We ran PET-OMat-S (machine-learned potential) on monoclinic PbSn3S3Se in No. 8 (remark: doubtful: the cell and its end members may not have kept one structure) and found that its energy relative to the composition-weighted average of Pb4S3Se and Sn4S3Se in their C2/m forms is 0.673 meV/atom.